DFT results

(101) face of alpha-cristobalite SiO$_{2}$ carrying 4.9 hydroxyls per square nanometre as single silanols, Cl atom (bonded to Al; one of 5 alike) of intact adsorbed Al2Cl6, adsorbed at a surface density of 0.61 × 10¹⁴ per cm² by r²SCAN+rVV10 (remark: partly dissociated, with a bond stretched by over 18%; at best metastable, as a reacted form is lower) => internuclear distance of the chlorine-aluminum bond 2.08 Å, perpendicular height above the outermost heavy atom of the adsorbate-free substrate 2.0 Å
perovskite-type BaZrO$_{3}$, film orientation: (111), biaxial strain: 0%, SG: C2/m by r²SCAN+rVV10 (remark: not checked against measurements; its symmetry isn't settled) => average length of the bonds to barium 2.960 Å, shortest bond distance involving barium 2.889 Å, ECN of Ba 11.9, largest barium shift from the ideal position 0.00 Å, average length of the bonds to zirconium 2.098 Å, shortest bond distance involving zirconium 2.098 Å